formula & case & functional & remark & result \\
\hline
thermal ALD cycle MoCl$_{5}$/purge/HI/purge/H$_{2}$/purge for Mo growth on Mo(110) & doses: 10 Pa for 2 s then 100 Pa for 10 s then 100 Pa for 10 s, with 5 s purges & a mean-field microkinetic model on rev-vdW-DF2 (worse than guessing on published processes) & this model missed its lab check; no growth of Mo; that may be false, as this functional puts deposition too far uphill & net Mo growth per cycle at 200 °C 0.013 atoms/nm² \\
thermal ALD, film: Mo5Si3, starting surface: Mo5Si3(110), Si-terminated, pulse sequence: Mo(CO)6, SiHCl3, H2 & doses: 10 Pa for 2 s then 100 Pa for 10 s then 100 Pa for 10 s, with 5 s purges & a mean-field microkinetic model on r²SCAN+rVV10//rev-vdW-DF2 (worse than guessing on published processes) & this model missed its lab check; growth from the precursor alone may be false; the model has no sink for the precursor's carbon, so any that stays limits growth; some by-products' volatility is assumed; no growth of Mo5Si3, with solid SiO2 favoured; that may be false, as this functional puts deposition too far uphill & net Mo growth per cycle at 100 °C 0.00 atoms/nm²; net Si growth per cycle at 100 °C 0.00 atoms/nm²; net Mo growth per cycle at 200 °C 0.00 atoms/nm²; net Si growth per cycle at 200 °C 0.00 atoms/nm² \\
MoSi$_{2}$ thermal ALD with an ABC sequence of MoBr$_{4}$, Si$_{2}$Cl$_{6}$ and H$_{2}$ on Si-terminated hexagonal MoSi$_{2}$(10$\bar{1}$1) & doses: 10 Pa for 2 s then 100 Pa for 10 s then 100 Pa for 10 s, with 5 s purges & a mean-field microkinetic model on r²SCAN+rVV10//rev-vdW-DF2 (worse than guessing on published processes) & this model missed its lab check; growth from the precursor alone may be false; some by-products' volatility is assumed; saturation is unsure, as dense layers rebuild the surface; self-limited growth, off the film's composition & net Mo growth per cycle at 300 °C 0.84 atoms/nm²; net Si growth per cycle at 300 °C 0.00 atoms/nm² \\